Calculated properties

| Formula | Space group | System | Theory | Remark | Result |
|---|---|---|---|---|---|
| Cs4AuCuAs2 | C2/m | at 6 GPa | HSE06 | - | theoretical smallest direct gap 1.453 eV |
| CdInPS | R3m, rhombohedral | under uniaxial strain of +2.4% in the [0001] direction | PBEsol on HSE06 bands+SOC | doubtful | electron mobility at 300 K (mean over directions) 1173 cm²/(V s); electron mobility at 300 K (along the stress) 1200 cm²/(V s); electron mobility at 300 K (across the stress, on average) 1159 cm²/(V s); hole mobility at 300 K (mean over directions) 92.22 cm²/(V s); hole mobility at 300 K (along the stress) 23.94 cm²/(V s); hole mobility at 300 K (across the stress, on average) 126.4 cm²/(V s) |
| Y2PtZn | P4/mmm, tetragonal | - | MACE-MPA-0 (machine-learned potential) | - | shear modulus (Hill average) 35.11 GPa; Young's modulus (Hill average) 91.68 GPa; elastic constant C11 124.6 GPa; elastic constant C12 60.77 GPa; elastic constant C13 57.48 GPa; elastic constant C33 108.3 GPa |
| TaVGe | Fmmm | on the lattice of TaNbGe | r²SCAN+SOC | - | density of states within about 0.2 eV of the Fermi level 0.704 states/eV per atom |
| PtAlSi | F-43m, cubic | - | OFR2 | - | formation energy -0.75 eV/atom |
| CuBiHfS4 | Imma, orthorhombic | - | PBEsol | - | lowest optical phonon at the zone centre (negative if imaginary) 38.37 cm⁻¹ |
| MgZn5S2Se4 | Cm, monoclinic | under uniaxial strain of -0.5% in the [001] direction | r2SCAN | - | static dielectric constant 8.6 |
| ordered K0.5Na0.5PbBr3 | R3, rhombohedral | under uniaxial strain of +0.8% in the [1-100] direction | r2SCAN | without LO-TO splitting | highest zone-center phonon frequency 145 cm-1 |